[PW6B95-D3(BJ)//ωB97X-D3(BJ) (ωB97X-V for some structures)] the gas-phase protolysis Ru(CH3)Cp(CO)2 + HCOOH → Ru(HCOO)(CH3)(CO)2 + CpH (remark: the same calculation in ωB97M-V missed its lab check on activation energies; part of the path wasn't followed, so the barrier may be higher): activation enthalpy ΔH‡ at 298 K for the singlet pathway from isolated reactants = 143.1 kJ/mol
[HSE06 on r2SCAN geometries] a-GaZnO (Ga:Zn = 2:1), O atom (bonded to 3 Ga; 3.17 Å from the defect) at interstitial H (charge -1; as a hydroxyl; nearest metals Ga at 2.4 Å, Zn at 2.4 Å, Zn at 2.5 Å, Ga at 3.0 Å and Ga at 3.4 Å) (remark: such values missed their lab check; a learned potential made the glass; metals trap two of the electrons; includes a lasting rearrangement of the glass): ¹⁷O quadrupolar coupling constant C_Q = 5.28 MHz
[DFT-r2SCAN] an O vacancy near the interface of SiO2 on Si0.75Ge0.25(001) strained to Si, 0.9 Å into the Si0.75Ge0.25 from interface 1, total charge 0, reaction: among the atoms of Si-Si + NH3, a step that breaks N-H and forms Si-H (remark: one path at one site in one model; a more direct path may be much lower; not checked against measurements): apparent activation energy relative to the separated neutral site and gas-phase NH3 = 0.15 eV
[DFT-r2SCAN] zinc-blende GaP in No. 216, oxygen-cadmium pair (O_P–Cd_Ga), charge 0, atom: P with 3 Ga at 2.32 to 2.35 Å and 1 Cd at 2.50 Å, 2.5 Å from the defect: ground-state Bader charge of P = -0.80 e, Bader charge difference Δq of P (defective minus pristine crystal) = 0.00 e
[ωB97X-D3(BJ)] transition state for conversion of GaHF2 and H2 into GaH2F and HF by homogeneous vapor-phase protonolysis, singlet reaction channel: imaginary frequency magnitude = 1082 1/cm, Ga–H bond length (additional bond between the reactants) = 1.84 Å, MBO(Ga–H) for the additional bond between reactants 1 and 2 = 0.19, overall charge on the first reactant's atoms by Hirshfeld (stockholder) partitioning = -0.04 e
[PBEsol ΔSCF on HSE06 geometries] a-HfO2 on a-SiO2, O atom (bonded to 1 Si at 1.66 Å and 2 Hf at 2.01 to 2.36 Å; 5.2 Å from the defect's centre; 1.1 Å into the amorphous HfO2 from the interface) at an O vacancy with added H (charge +3; 0.9 Å into the amorphous HfO2 from the interface) in a stack (remark: atoms' shifts narrowly missed their lab check; one small model of the interface; includes a wider rearrangement of the stack; atoms move off their sites; the passivant doesn't stay bonded at the defect): O 1s binding energy shift relative to the average inside the defect-free amorphous HfO2 = 1.96 eV, initial-state O 1s CLS vs. the mean line of the defect-free a-HfO2 interior = 1.42 eV, O 1s CLS, screening part (ref. mean line inside defect-free a-HfO2) = 0.54 eV
[r2SCAN+rVV10] β-Si3N4 (10-10) with surface densities of 4.5 nm⁻² for NH2 and 4.5 nm⁻² for NH, C atom (in C5H7O2, which has no bond to the surface; bonded to O and 2 C; one of 2 alike) of reacted acetylacetone (enol) (split into C5H7O2 (with no bond to the surface) and H (on N)), surface coverage 0.76 nm⁻² (remark: other products may be lower): d_C-O = 1.25 Å, shortest C-C bond distance = 1.42 Å, maximum bond distance r_max(C–C) = 1.52 Å, height above the topmost non-hydrogen atom of the adsorbate-free surface = 1.1 Å
[optB88-vdW on rev-vdW-DF2 geometries] bare AlN(10-10), ordered monolayer of the phosphonic acid C11H23O3P (R-PO(OH)2 → RPO3H* + H*, R = undec-10-enyl, H* on a surface anion), 2.59 molecules per nm², 2 per cell (remark: this kind of calculation missed its lab check; such changes were mostly too negative; protons moved, so the layer isn't quite the equation's product): Φ_coated − Φ_uncoated (step in E_vac at zero band bending) = 0.96 eV
[harmonic transition-state theory on rev-vdW-DF2] reaction ScCp3* → Sc(cyclo[CCHCHCHCH])Cp2* + H* on Al/Sc-terminated Al3Sc(111) precovered with 2.5 CH3CH(CH2)CH3 per nm², periodic surface cell of 2.03 square nanometres (remark: this method missed its lab check on clean surfaces' barriers; any barrier to entering the layer is left out; may be too fast, as any rise to the separated fragments isn't counted): decadic logarithm of the reactive sticking coefficient at 300 °C in the absence of blocking by the layer = 0.0
[DFT-r2SCAN] a-InZnO (In:Zn = 1:2), Zn atom (bonded to 4 O; 3.13 Å from the defect) at an O vacancy holding two H (charge 0; as two H on metals; the missing O was bonded to 1 In and 3 Zn; nearest metals Zn at 1.9 Å, Zn at 2.0 Å, In at 2.1 Å, Zn at 2.7 Å and Zn at 2.9 Å) (remark: not checked against measurements; a learned potential made the glass; with the core hole its sign may differ): initial-state zinc 1s core-electron binding energy minus its mean value in the film without defects = -0.01 eV, initial-state ΔBE(Zn 1s) vs. the same atom without the defect = 0.12 eV
[HSE06 on r2SCAN+rVV10 geometries] polar Pca2₁ phase of ZrO2 with 3.12 cat.% Sc and H on 1.56% of anion sites, zero stress, single Zr31ScO63H SQS, homogeneous polarization switching via the tetragonal phase (remark: not checked against measurements): polarization reversal barrier = 40.6 meV per formula unit
[HSE06 ΔSCF] amorphous Al2O3 on amorphous SiO2, O atom (bonded to 1 Si at 1.60 Å and 1 Al at 1.74 Å with an angle of 134°; 2.5 Å from the defect's centre; 1.2 Å into the amorphous SiO2 from the interface) at an O vacancy with added H (charge +1; 1.1 Å into the amorphous Al2O3 from the interface) in a stack (remark: atoms' shifts narrowly missed their lab check; one small model of the interface; includes this model's interface dipole): O 1s binding energy shift relative to the average inside the defect-free amorphous Al2O3 = -0.05 eV
[r2SCAN+rVV10] ferroelectric o-phase (Pca21) Hf0.5Zr0.5O2 (001) layer between two grounded Mo (110) contacts, 8 cation planes thick, ordered alloy, bcc Mo strained to fit the film, abrupt single-domain model, polarization counted from cubic fluorite, with Zr in place of all the outermost cations at its top interface, polarized toward the top interface, planes counted from the interface that the polarization points away from (remark: not checked against measurements): average cation charge from Bader analysis in cation layer 7 = 2.67 e, average cation charge from Bader analysis in cation layer 8 = 2.31 e
[DFT (LDA)] bilayer of α-In2Se3-type Al2Se3 (fourfold side down) on α-In2Se3-type Al2Se3 (fourfold side up) midway between AcBbA BcCaB and AcBbA CaAbC stacking, bottom-up stacking notation, uppercase anions (remark: not checked against measurements): interlayer sliding energy measured from the AcBbA BcCaB registry = 12.98 meV per unit cell, vertical separation between the closest atomic planes of neighboring layers = 3.325 Å
[optB86b-vdW] monolayer SnSe2 on a polar monolayer of α-In2Se3-type Al2Se3, 1×1 on 1×1 cells, the polar layer strained to fit, the polar layer's dipole away from SnSe2, which lies on its sixfold side (remark: not checked against measurements): electrostatic potential step ΔV (upper minus lower vacuum) = -1.781 V
[rev-vdW-DF2//r2SCAN+rVV10] initially unpassivated gold (111) surface with chlorine adsorbed to an areal density of 4.6 atoms/nm², removal of one surface atom as Au(g), in-plane supercell area: 0.87 nm2 (remark: not checked against measurements; an upper bound): removal energy of the most easily removed site found, with surface species providing any ligands = 3.43 eV